HSE06 on r²SCAN+rVV10 geometries predicts that a t-Hf0.5Zr0.5O2 (100) slab in vacuum (P42/nmc, 5 cation layers) (orientation given in the axes of a 3.6 × 3.6 × 5.2 Å cell, Hf planes alternating with Zr planes, both faces clean) (remark: not checked against measurements; it may have no barrier to the lower form; only metastable) has a surface energy (mean of both faces) of 1.6 J/m², an energy relative to the bulk monoclinic (P21/c) phase of 842.2 meV per cation and a magnitude of the difference between its faces' vacuum levels of 0.00 eV. r²SCAN+rVV10 gives a free-standing (010) film of 4 cation layers cut from polar orthorhombic (Pca21) ZrO2 (polar axis c, bare) (remark: not checked against measurements; it may have no barrier to the lower form; only metastable) a surface energy (mean of both faces) of 2.1 J/m², an energy relative to the bulk monoclinic (P21/c) phase of 902.2 meV per cation, an energy above the lowest structure found for this film of 132 meV per cation and a magnitude of the difference between its faces' vacuum levels of 0.00 eV.